Computed values

We ran transition-state theory with Eckart tunneling on ωB97M-V//ωB97X-D3(BJ) on the gas-phase silylation Pt(MeCp)(CH3)3 + SiH4 → Pt(SiH3)(CH3)3 + MeCpH (MeCpH: 1-methylcyclopentadiene) (remark: not checked against measurements) and found that its base-10 logarithm of the limiting high-pressure rate constant k_∞ in cm³ molecule⁻¹ s⁻¹ at 100 °C is -34.8, its base-10 logarithm of the limiting high-pressure rate constant k_∞ in cm³ molecule⁻¹ s⁻¹ at 200 °C is -30.5, its base-10 logarithm of the limiting high-pressure rate constant k_∞ in cm³ molecule⁻¹ s⁻¹ at 300 °C is -27.6 and its base-10 logarithm of the limiting high-pressure rate constant k_∞ in cm³ molecule⁻¹ s⁻¹ at 400 °C is -25.5.

We ran r²SCAN+rVV10 on the fcc Ir(111) / one sheet of 2H-TaS2 / fcc Ir(111) junction (listed from the bottom up, matched at 13:9:13 surface cells, strained by up to 1%, each crystal's close-packed rows turned from the last one's by 14° then 14°, the two leads twinned, taking the sheet's zigzag rows) (remark: an idealized interface) and found that its interlayer spacing (between the lower Ir and the 2H-TaS2) is 2.27 Å, its shortest Ir-S distance (between the lower Ir and the 2H-TaS2) is 2.33 Å and its shortest Ir-Ta distance (between the lower Ir and the 2H-TaS2) is 3.81 Å.

We ran ωB97M-V//ωB97X-D3(BJ) on the gas-phase fragmentation of precursor ion HfCl(NH2)2⁺ to product ion HfCl(NH2)⁺ and neutral NH2 (remark: not checked against measurements) and found that its 0 K dissociation energy is 4.94 eV.

We ran r2SCAN meta-GGA on hexagonal LuCuSn [P63/mmc, #194] (r2SCAN structure) and found that its Fermi velocity averaged over the Fermi surface is 6.50 ×10⁵ m/s.

When orthorhombic CaAg2 [Imma, #74] (r2SCAN structure, axes a < b < c) is calculated with LAK, the Fermi velocity averaged over the Fermi surface is 8.62 ×10⁵ m/s.

When dissociative electron capture by gaseous GeH2(PH3) to give GeH(PH3) + H⁻ is calculated with B2GP-PLYP-D3(BJ)//ωB97X-D3(BJ) (remark: not checked against measurements), the 0 K thermochemical limit for the reaction is 2.34 eV.

We ran HSE06 hybrid DFT on N on Si's site next to a vacancy of Si in diamond cubic Si [Fd-3m] (in its lowest form at each charge) (remark: the spin is unsure) and found that its minimum eigenvalue of the elastic dipole tensor P(q = -1), electron chemical potential at the VBM (positive for a defect that expands the host) is -43.6 eV, its second-largest principal value of the elastic dipole tensor P_ij at q = -1 with the Fermi level at the valence band edge (positive sign for expansion) is -24.5 eV and its highest elastic dipole principal value for the defect with charge -1, Fermi level at the top of the valence band (expansion positive) is -7.7 eV.

When tetrakis(dimethylamido)hafnium adsorbed on a full inhibitor layer of butanoic acid (bound by nPrCOOH + NH2* → C4H7O2* + NH3; 4.3 per nm²), less one molecule per cell, on a-Si3N4 with 4.3 NH2/nm² and 4.3 NH/nm² (1.16 nm² cell) is calculated with transition-state theory on HSE06-D3(BJ)//r²SCAN+rVV10 (remark: not checked against measurements; one patch of a glass that a learned potential made; the slab has a lower form; with estimated vibrations), the lg(k_des/s⁻¹), molecular desorption, T = 150 °C is 11.6.

When a Zn atom (bonded to 4 O; 3.97 Å from the defect) at interstitial H (charge -1; as a hydroxyl; nearest metals Ga at 2.5 Å, Zn at 2.5 Å, Ga at 2.9 Å, Zn at 2.9 Å and Zn at 3.2 Å) in amorphous InGaZnO4 of low density (4.75 g/cm³) is calculated with LAK on r²SCAN geometries (remark: such values missed their lab check; a learned potential made the glass; metals trap two of the electrons, and in HSE06 such forms are almost never as stable as charge +1; includes a lasting rearrangement of the glass), the nuclear quadrupole coupling constant C_Q of ⁶⁷Zn is 23.8 MHz.

We ran transition-state theory on rev-vdW-DF2 on a single Al adatom on bare RuAl(110) (remark: the same calculation in r2SCAN+rVV10 missed its lab check on barriers) and found that its adatom hop rate per path along the easy diffusion direction at 25 °C is 4.7 s⁻¹, its adatom hop rate per path along the easy diffusion direction at 100 °C is 1500 s⁻¹, its adatom hop rate per path along the easy diffusion direction at 250 °C is 1.1e+06 s⁻¹ and its adatom hop rate per path along the easy diffusion direction at 400 °C is 4.4e+07 s⁻¹.

When Zn-O bond cleavage in Zn(OH)(H2O)2-OSn(OH)3 (a cluster model for In, Ga, Zn or Sn oxides such as IGZO or ITO) by OH⁻ in aqueous solution (3 further explicit waters, etchant at 1 mol/L, hydrolysis) is calculated with PBE0-D3(BJ)/SMD//B3LYP-D4 (remark: this method missed its lab check; includes the metal's uptake of water; the metal may hold too few waters; forms with a further bridge, which can be much lower, were left out), the free energy of the pre-reaction complex with respect to the isolated reactants at 25 °C is -113.3 kJ mol⁻¹, the free energy change from the separate reactants to the Zn-O bond-breaking transition state at 25 °C is -56.2 kJ mol⁻¹ and the ΔG_PC relative to isolated reactants (T = 25 °C) is -73.9 kJ mol⁻¹.

When Mo substituting for one Si atom at a depth of 0.4 Å in Si-terminated NbSi2(10-12) is calculated with r²SCAN+rVV10 on rescaled rev-vdW-DF2 geometries (remark: the same calculation in rev-vdW-DF2 missed its lab check on pure metals), the Mo_Si defect formation energy with chemical potentials from solid Mo and solid Si is 2.22 eV and the E_segr from a like site at 4.1 Å depth to this site (negative if exothermic) is -0.09 eV.

We ran r²SCAN-D4//ωB97X-D3(BJ) on gaseous InF2Br (name: bromodifluoroindium) (remark: not checked against measurements) and found that its VIE is 11.51 eV, its IP_ad is 10.99 eV, its E(neutral) − E(anion) with both at the neutral equilibrium geometry is 1.36 eV, its adiabatic electron affinity (AEA) is 2.53 eV and its first VDE of the corresponding monoanion is 3.46 eV.

When the vapor-phase conversion of W(CO)5 into WH(SiHCl2)(CO)5 via SiH2Cl2 oxidative addition is calculated with ωB97X-D3(BJ) (remark: the bond is only partly broken in the product), the Hirshfeld charge on W in the product is -0.01 e.

We ran DFT (PBEsol) on the band of the symmetric Si-H stretch of SiH3 bonded to Ge (2 modes per cell) at the reacting site after the step Si2H6(g) → SiH3* + SiH3* (at the two atoms of one dimer (bare Ge and bare Ge)) on otherwise H-covered Ge(001)-2×1 (2.6 nm² cell) (remark: the product may have lower forms) and found that its intensity-weighted band centre (harmonic) is 2126 cm⁻¹.

When the gas-phase dissociation ZrCl3(NEtMe)⁻ → ZrCl3 + NEtMe⁻ is calculated with ωB97M-V//ωB97X-D3(BJ) (remark: not checked against measurements), the 0 K dissociation energy is 4.36 eV.